According to r2SCAN+rVV10, CsAlGeSe$_{3}$ in No. 63 has a c-axis electron effective mass of 0.071 m₀, an electron effective mass along the a axis of 1.9 m₀ and an electron effective mass along b of 39 m₀.
According to r2SCAN+rVV10, Li$_{2}$TlSbBr$_{6}$ in No. 148 has a density of states effective mass for electrons of 1.7 m₀, an electron effective density of states (Nc) at 300 K of 5.4e+19 cm⁻³, a splitting between the lowest and second-lowest conduction bands of 0.06 eV, a hole effective mass m$_{h}$* of 0.63 m₀, a m$_{h}$* (DOS) of 0.60 m₀ and a valence-band effective DOS at 300 K of 1.2e+19 cm⁻³.
According to r2SCAN, K4Pa3NpO12 in Im-3m has a net magnetic moment μ of 0.00 Bohr magnetons per atom.
At the r2SCAN level, Y$_{4}$PdCu$_{3}$ in No. 25 shows an average Y Bader charge of 1.54 e, an average Pd Bader charge of -1.81 e and an average Cu Bader charge of -1.45 e.